DFT results

Compound & Symmetry & Theory & Average electron effective mass [mₑ] \\
\hline
LaCuW2O8 & P-1 & r²SCAN & 1.80 \\
Bi2MgPtO6 & P21/c & r²SCAN & 0.80 \\
PaO(OH)Se & P21/m & r²SCAN & 8.60 \\
monoclinic Na4Ni5(PO4)2(P2O7)2 & P2_1/c, monoclinic & r²SCAN+U & 20.00 \\